PuHCl4 (P-1) by r2SCAN+rVV10 → shortest H–Cl bond length 1.32 angstrom, shortest Pu–Cl bond length 2.69 angstrom
Mn2ThSi2 (I4/mmm) by r²SCAN → shortest Mn–Si bond length 2.48 angstrom, shortest Th–Si bond length 3.13 angstrom
NiCuNa2F7 (Imma) by r2SCAN+U → shortest Cu–F bond length 1.89 angstrom, shortest Ni–F bond length 1.95 angstrom, shortest Na–F bond length 2.20 angstrom
IrVTi2 (Ama2) by r²SCAN → shortest Ti–V bond length 2.44 angstrom, first-neighbor distance r(Ti–Ti) 2.49 angstrom, shortest V–Ir bond length 2.72 angstrom
ordered Cs1.5Rb0.5TcO4 (C2/m) by r²SCAN → shortest Tc–O bond length 1.75 angstrom, shortest Rb–O bond length 2.78 angstrom, shortest Cs–O bond length 2.88 angstrom
C19H14Cl3N2ORh (P-1) by r2SCAN+rVV10 → shortest H–C bond length 1.08 angstrom, shortest C–O bond length 1.15 angstrom, shortest N–C bond length 1.32 angstrom, first-neighbor distance r(C–C) 1.37 angstrom, shortest C–Cl bond length 1.77 angstrom, shortest Rh–C bond length 1.82 angstrom
InTl2KCl6 (R-3) by r2SCAN+rVV10 → shortest In–Cl bond length 2.52 angstrom, shortest K–Cl bond length 3.02 angstrom, shortest Tl–Cl bond length 3.21 angstrom
Co8NiS8 pentlandite by r²SCAN → shortest Co–S bond length 2.10 angstrom, shortest Ni–S bond length 2.38 angstrom
MgRh2Pt (Imma) by r²SCAN → shortest Mg–Pt bond length 2.72 angstrom, shortest Mg–Rh bond length 2.72 angstrom, first-neighbor distance r(Rh–Rh) 2.72 angstrom
AgNi3CaB (P6/mmm) by r²SCAN → shortest Ni–B bond length 1.99 angstrom, shortest Ni–Ag bond length 2.67 angstrom, shortest Ca–Ni bond length 2.89 angstrom, shortest Ca–Ag bond length 2.97 angstrom
CsMnC2O6 (P-1) by r2SCAN+U → shortest C–O bond length 1.26 angstrom, shortest Mn–O bond length 1.94 angstrom, shortest Cs–O bond length 3.04 angstrom
Sn2ZnLa5 (I4/mcm) by r²SCAN → first-neighbor distance r(La–La) 3.19 angstrom, shortest La–Sn bond length 3.23 angstrom, shortest La–Zn bond length 3.30 angstrom
SnIn4 (C2/m) by r²SCAN → shortest In–Sn bond length 3.26 angstrom, first-neighbor distance r(In–In) 3.27 angstrom
TlHgY (P-3m1) by r²SCAN → first-neighbor distance r(Hg–Hg) 2.82 angstrom, first-neighbor distance r(Tl–Tl) 2.97 angstrom, shortest Y–Tl bond length 3.18 angstrom
LuPS4 (P-1) by r2SCAN+rVV10 → shortest P–S bond length 2.00 angstrom, shortest Lu–S bond length 2.65 angstrom
Sc7S (Cmcm) by r²SCAN → shortest Sc–S bond length 2.70 angstrom, first-neighbor distance r(Sc–Sc) 3.04 angstrom
Zr2TiNiPd3As4 (Pm) by r²SCAN → shortest Ni–As bond length 2.40 angstrom, shortest Pd–As bond length 2.49 angstrom, shortest Ti–As bond length 2.50 angstrom, shortest Zr–As bond length 2.73 angstrom
Sc2NiAl8 (P4/mmm) by r²SCAN → shortest Ni–Al bond length 2.44 angstrom, first-neighbor distance r(Al–Al) 2.64 angstrom, shortest Sc–Al bond length 2.87 angstrom
RuCu3Cl2F6 (C2/m) by r²SCAN → shortest Ru–F bond length 1.96 angstrom, shortest Cu–F bond length 2.05 angstrom, shortest Cu–Cl bond length 2.21 angstrom
CoTi3Sn2P6O24 (P1) by r2SCAN+U → shortest P–O bond length 1.50 angstrom, shortest Ti–O bond length 1.85 angstrom, shortest Co–O bond length 2.01 angstrom, shortest Sn–O bond length 2.17 angstrom
C17H15NS (P2_1) by r2SCAN+rVV10 → shortest C–H bond length 1.08 angstrom, shortest C–N bond length 1.28 angstrom, first-neighbor distance r(C–C) 1.38 angstrom, shortest C–S bond length 1.71 angstrom
Th2TlK3S6 (C2/m) by r2SCAN+rVV10 → shortest Th–S bond length 2.62 angstrom, shortest K–S bond length 3.06 angstrom, shortest Tl–S bond length 3.13 angstrom
ordered K0.5Li0.5SrCl3 (R3) by r2SCAN+rVV10 → shortest Li–Cl bond length 2.66 angstrom, shortest Sr–Cl bond length 2.84 angstrom, shortest K–Cl bond length 2.96 angstrom
TcLuBa2O6 (Fm-3m) by r²SCAN → shortest Tc–O bond length 1.97 angstrom, shortest Lu–O bond length 2.18 angstrom, shortest Ba–O bond length 2.94 angstrom